Simulation summary

With DFT (r2SCAN), we obtain for LiMgGaP2 [No. 43] a density of 2.84 g/cm³, an energy above competing phases of 81 meV/atom and a cohesive energy of 3.25 eV/atom.
Calculations on Ti9Zn6Sn2N6 [No. 2] with DFT (r2SCAN) yield a density of 6.11 g/cm³, an energy above competing phases of 79 meV/atom, a cohesive energy of 4.82 eV/atom and a states at Fermi level of 0.49 per eV per atom.
Calculations on GaWO4F [No. 15] with DFT (r2SCAN) yield a density of 5.41 g/cm³, an energy above competing phases of 45 meV/atom and a cohesive energy of 5.62 eV/atom.
Calculations on KNaTeOF6 [P21/c] with DFT (r2SCAN) yield a density of 3.47 g/cm³ and a cohesive energy of 3.57 eV/atom.